Computed values

With DFT (r2SCAN), we obtain for tetragonal Lu₂PS (P4/mmm) a mass density of 8.53 g/cm3, an energy above the convex hull of competing phases of -1 meV/atom, a cohesive energy of 5.76 eV/atom and a DOS(E_F) of 0.26 per eV per atom.